First-principles data

| crystal | space group | system | theory | remark | result |
|---|---|---|---|---|---|
| gaseous WH3⁺ | - | quintet, rearranged, cation of: tungsten trihydride | B2GP-PLYP-D3(BJ)//ωB97X-D3(BJ) | the singlet is spin-contaminated, so the true gap may differ much; a ground state's spin is unsure | electronic energy of the singlet relative to the quintet 0.49 eV |
| single H₂ molecule in an interstitial position in amorphous 5:1 Ga-Zn oxide | - | mean over sites beside voids | HSE06 | a learned potential made the glass; not checked against measurements | lowest single-hop barrier (charge 0, from H2 to one H on metal and a hydroxyl) 0.87 eV; lowest single-hop barrier (charge 0, H2 moves to another place) 0.89 eV |
| amorphous multicomponent oxide with In, Ga and Zn cations in a mole ratio of 1:2:1 | - | O atom (neighbours Ga at 1.87 Å (which has 5 O), Zn at 1.97 Å (3 O), Zn at 2.04 Å (4 O), In at 2.40 Å (6 O); 2.4 Å from the defect) at an O vacancy (charge 0; the missing O was bonded to 1 Ga and 3 Zn; nearest metals Zn at 1.5 Å, Zn at 1.6 Å, Zn at 1.6 Å, Ga at 2.7 Å and In at 3.5 Å) | HSE06 ΔSCF on r2SCAN geometries | not checked against measurements; a learned potential made the glass | core-level O 1s binding-energy shift (relative to its element's mean in the defect-free film) -0.59 eV |
| OH-terminated m-HfO₂(1̄11) (terminal OH: 2.3 nm⁻², bridging OH: 2.3 nm⁻²) | - | surface Hf atom (bonded to 6 O, and to F of the adsorbate; 1.5 Å below the adsorbate-free surface's top heavy atom; one of 2 alike) beside reacted XeF2 (split into Xe (on Hf) and 2 × F (on Hf)), coverage 0.76 per nm² | r2SCAN+rVV10 | other products may be lower | shortest bond length Hf-O 2.12 Å; longest bond length Hf-O 2.21 Å; bond length Hf-F (to the adsorbate) 1.94 Å |
| rock salt GaN with Zr on 6.25% of the cation sites and compensating vacancies on 2.08% of the cation sites | - | stress-free, one quasi-random Ga44Zr3N48 cell | r2SCAN+rVV10 | - | volume per cation site 19.09 Å³ |
| hexagonal gallium mononitride | - | tin replacing gallium neighboring a nitrogen vacancy defect, charge +2, atom: Sn with 3 N at 2.10 to 2.11 Å, part of the defect | HSE06 ΔSCF on r2SCAN geometries | such values missed their lab check, which had only other elements | core-level Sn 3d binding-energy shift (relative to Sn on Ga's site at charge +1) 0.00 eV |
| B2H6 adsorbed on amorphous Al2O3 with 7.2 OH per nm² | - | coverage 0.90 per nm², intact | r2SCAN+rVV10 | not checked against measurements; one small patch, and a learned potential made the glass; the surface is metastable, as it has a lower form; at best metastable, as a reacted form is lower in r2SCAN+rVV10 | adsorption energy (negative if bound) -0.50 eV |
| Mo₃Al₈ | C2/m | jump of one matrix aluminum atom into an adjacent vacant aluminum site, 2.68 Å jump with fractional vector -0.05, -0.5, 0.18, from the 4i Al site whose nearest neighbor is Al at 2.68 Å to the 4i Al site whose nearest neighbor is Al at 2.68 Å, cell with β = 101° | LAK + a wind-force scattering model | the same calculation in r2SCAN missed its lab check; the scattering model may not suit this case; may be far off, as the crystal has few carriers; the calculated sign isn't robust; its sign is often wrong in transition metals | electron-wind coefficient K, the wind's effective charge times the resistivity (negative if pushed along the electron flow) (current along the jump) 115 μΩ cm |
| α-cristobalite SiO2(101) with 4.9 single silanols per nm² | - | C atom (in C7H12NOZr; bonded to H, 2 C and Zr; one of 5 alike) of the adsorbed product of the step O-Zr(C5H5)(NMe2)2* + H2O → O-Zr(C5H5)(NMe2)(OH)* + HNMe2 (earlier: ZrCp(NMe2)3 binds at O-H and loses NMe2 as HNMe2), coverage 0.61 per nm² | PBEsol ΔSCF on r2SCAN+rVV10 geometries | not checked against measurements; the product may have lower forms | core-level C 1s binding-energy shift (relative to C bonded to H, 2 C and Zr in gaseous ZrCp(NMe2)3) 0.36 eV |
| ZrO₂:Sn (Pca2₁, Sn on 12.5% of cation sites) | - | stress-free, one quasi-random Zr28Sn4O64 cell | HSE06 | not checked against measurements | calculated band gap (counting any defect levels) 5.46 eV |
| hydrogen-terminated silicon (111) with one Si-H bond per top-layer atom | - | etch step (*Si)Si(OH)3 + H2O(g) → *SiH + Si(OH)4(g) (H2O breaking the last Si-Si back bond; once the site has reacted with 2 H2O), 1.15 nm² cell | rev-vdW-DF2//r2SCAN+rVV10 | not checked against measurements; may include the relief of strain in an etched pit | reaction energy (from the separated reactants to the separated products) -1.20 eV; reaction energy (from the separated reactants to the adsorbed products, before desorption) -1.64 eV; desorption energy of the gaseous product 0.44 eV |
| [HfF₄(H₂O)₂](aq) | - | octahedral, singlet | B3LYP-D4/C-PCM with no outer waters | - | highest harmonic wavenumber 3824 cm-1 |
| reaction SiH2OCH(CH2N(CH3)2)(CH3)* → SiHOCH(CH2N(CH3)2)(CH3)* + H* on Ni/Si-terminated NiSi(010) (axes b < a < c) | - | - | optB88-vdW//rev-vdW-DF2 | not checked against measurements | reaction energy (each species adsorbed separately) -0.49 eV |
| rock-salt MgO with 2 Be for Mg in 16 formula units | - | one quasi-random cell, (111) film at 0% biaxial strain, space group Cm, pseudocubic axes a ≤ b ≤ c | LDA | the same calculation in PBEsol on the r2SCAN+rVV10 structure missed its lab check | optical permittivity along a 3.14; optical permittivity along b 3.14; optical permittivity along c 3.16 |
| the reaction Al(C2H5)3F* + IrF5* → Al(C2H5)2F* + Ir(C2H5)F5* on Al/Ir-terminated IrAl(110) | - | - | RPBE//rev-vdW-DF2 | a bond is so stretched that an adsorbate may be little more than its pieces; a lower path, on which other bonds change too, may exist; a lower minimum lies just before the saddle; only an estimate, as no saddle converged; further bonds break past the saddle | activation barrier from the separately adsorbed reactants 2.48 eV |
| unsupported (010) thin film of brookite-phase TiO₂ with 7 cation layers | - | indexed on a 9.2 × 5.4 × 5.1 Å cell, bare | r2SCAN on r2SCAN+rVV10 geometries | not checked against measurements; these methods wrongly put other TiO2 phases below rutile | energy relative to the bulk rutile (P42/mnm) phase 193.4 meV per cation; energy of the crystal that it was cut from relative to the bulk rutile (P42/mnm) phase -28.7 meV per cation |
| host-atom diffusion along the Σ9 (221)[11̄0] symmetric tilt CSL boundary in Rh (fcc) | - | - | PBEsol | the same calculation in r2SCAN missed its lab check | activation energy including any defect formation (along [1-10]) 2.35 eV; activation energy including any defect formation (along [11-4]) 2.35 eV; activation energy in the easiest direction minus the bulk's -1.72 eV |
| one HF molecule on free-standing monolayer h-BN with a ten-atom hole (two fused rings) whose 8 rim atoms each carry one H | - | the relaxed defect's two sides differ, and one is called the upper | rev-vdW-DF2 on r2SCAN+rVV10 geometries | r2SCAN+rVV10 missed its lab check on the few such cases measured | adsorption energy (in its physisorption well on the upper side, negative if bound) -0.310 eV |
| dissociation C₇H₆O₂ ⇌ C₇H₅O₂⁻ + H⁺ in water | - | ligand, in any protonation state: benzoate | ωB97M-V/SMD//B3LYP-D4 with 12 explicit outer waters | the method's mean absolute error on like measurements is 1.1 log units | pKa at 25 °C 3.9; standard Gibbs energy of reaction at 25 °C 22.2 kJ/mol |
| TiN(111) with a mixed O/OH termination (O:OH = 2:1) filling all sites of the next N layer | - | F atom (in F4S, which has no bond to the surface; bonded to S; one of 2 alike) of reacted SF6 (split into F4S (with no bond to the surface) and 2 × F (on Ti)), coverage 1.08 per nm² | r2SCAN ΔSCF on r2SCAN+rVV10 geometries | not checked against measurements; an idealized termination; other products may be lower | initial-state part of the F 1s shift (relative to F bonded to S in gaseous SF6, after adding the adsorbate-free surface's work function) -0.69 eV |
| N on O's site in amorphous InGaZnO4 | - | charge +1, as N bonded to an O, with O bonded to In at 2.15 Å, In at 2.57 Å, and N bonded to Ga at 1.93 Å, In at 2.10 Å, In at 2.24 Å | r2SCAN | a learned potential made the glass; the holes would rather be in the valence band | O-N bond length 1.533 Å; highest harmonic wavenumber of the defect's atoms, with the host held 783 cm-1; Bader charge of that O -0.87 e; Bader charge of that N -0.94 e |
| bare Mo(110) | - | inhibitor layer of ethanol (bound by EtOH → C2H5O* + ½ H2), 1.54 nm² cell | optB88-vdW//r2SCAN+rVV10 | r2SCAN+rVV10 missed its lab check on layers' densities and losses | reaction energy per added molecule (from 0 to 0.7 per nm²) -1.95 eV; reaction energy per added molecule (from 0.7 to 1.3 per nm²) -1.86 eV; reaction energy per added molecule (from 1.3 to 2.6 per nm²) -1.92 eV; reaction energy per added molecule (from 2.6 to 3.3 per nm²) -1.83 eV; reaction energy per added molecule (from 3.3 to 4.6 per nm²) -1.73 eV; reaction energy per added molecule (from 4.6 to 5.2 per nm²) -1.22 eV |
| gaseous SiClBr3 | - | name: tribromochlorosilane | B2GP-PLYP-D3(BJ)//ωB97X-D3(BJ) | - | vertical ionization energy 10.65 eV; adiabatic ionization energy 10.35 eV |
| two-atom system of uncharged Kr and Sb in free space | - | lowest electronic state found, head-on collision, by centre-of-mass energy | scalar-relativistic PBE0 | not checked against measurements | distance of closest approach (at 1000 eV) 0.685 Å; distance of closest approach (at 3000 eV) 0.4807 Å |
| the fifth transition state in the aqueous cleavage of the Si-N bond of SiF3-NHSiH3 (a cluster model of silicon nitride) by water (helped by H2SO4) | - | 3 further explicit waters, etchant at 1 mol/L, its parts already together, associative path; at this point: Si-O breaks and H transfer | ωB97M-V/SMD//B3LYP-D4 | - | Si-N Wiberg bond order (bond to the leaving group) 0.47; intrinsic atomic orbital charge on the central Si 1.99 e; intrinsic atomic orbital charge on the leaving N -0.94 e |
| a single Ru adatom on Ir(111) under 1.5% of biaxial compression | - | - | r2SCAN+rVV10 | - | distance to the nearest Ir atom (at its lowest site) 2.48 Å; height above the clean surface's outermost atom (at its lowest site) 1.95 Å; Bader charge (at its lowest site) 0.36 e; magnitude of its Hirshfeld spin moment (at its lowest site) 2.36 μB; energy in the hcp hollow less that in the fcc hollow -0.036 eV |
| amorphous In-Ga-Zn oxide (In:Ga:Zn = 2:1:3) | - | Zn atom (bonded to 4 O; 3.62 Å from the defect) at an O vacancy holding one H (charge -1; as H on metal; the missing O was bonded to 2 In, 1 Ga and 1 Zn; nearest metals In at 2.1 Å, Zn at 2.1 Å, Ga at 2.1 Å, In at 2.2 Å and Zn at 3.3 Å) | LAK on r2SCAN geometries | such values missed their lab check; a learned potential made the glass; metals trap two of the electrons, and in HSE06 such forms are almost never as stable as charge +1; includes a lasting rearrangement of the glass | quadrupole coupling C_Q of ⁶⁷Zn -22.0 MHz |
| rock-salt magnesium monoxide | - | palladium interstitial defect, in the growth that favours it most, with chemical potentials relative to the elements of 0 eV for Pd | r2SCAN with HSE06 band edges | a lower state may be missing; not checked against measurements | formation energy with Fermi level at valence band top (charge +2) 4.42 eV; formation energy with Fermi level at valence band top (charge +1) 6.58 eV; formation energy with Fermi level at valence band top (charge 0) 9.70 eV; formation energy with Fermi level at valence band top (charge -1) 16.81 eV; formation energy with Fermi level in mid gap 9.70 eV |
| beta-trisilicon tetranitride | - | yttrium replacing silicon, net spin 2 μB at charge +1 and 1 μB at charge 0 | r2SCAN | it has rearranged away from the named sites; one charge would lose its carrier to a band; such values missed their lab check | effective phonon energy (charge +1, along the +1/0 configuration coordinate) 45 meV; relaxation energy (charge 0, from the geometry of charge +1) 0.67 eV; Huang Rhys factor (charge 0, from the geometry of charge +1) 10; effective phonon energy (charge 0, along the +1/0 configuration coordinate) 54 meV; emission width at 0 K (electron capture at charge +1) 0.56 eV |
| amorphous multicomponent oxide with In, Ga and Zn cations in a mole ratio of 4:2:3 | - | O atom (bonded to 3 In and 1 Zn; 2.97 Å from the defect) at interstitial H (charge -1; as a hydroxyl; nearest metals Zn at 2.3 Å, Zn at 2.5 Å, Zn at 2.7 Å, In at 2.7 Å and In at 2.8 Å) | LAK on r2SCAN geometries | such values missed their lab check; a learned potential made the glass; it may ionize in a larger cell; metals trap two of the electrons, and in HSE06 such forms are almost never as stable as charge +1 | quadrupole coupling C_Q of ¹⁷O 1.37 MHz |
| clean Ru(0001) | - | ordered monolayer of the alcohol C4H10O (R-OH → RO* + ½ H2, R = butyl) | r2SCAN+rVV10 on rev-vdW-DF2 geometries | not checked against measurements; a small difference, which magnifies errors | reaction energy per added molecule (on going from 3.97 to 4.54 per nm², negative if favourable) -1.0 eV; reaction energy per added molecule (on going from 4.54 to 5.29 per nm², negative if favourable) -0.9 eV |
| substitutional N on one Si site 3.1 Å below the Si-terminated C54-TiSi₂(111) surface | - | axes a < b < c, N relaxes off the site | rev-vdW-DF2 | this method missed its lab check on pure metals; the clean surface is partly reconstructed; a host atom moved far off its site; reference state: metastable, as a structure with a displaced host atom lies lower | segregation energy (from the like site 4.4 Å deep, negative if this site is favored) -0.26 eV |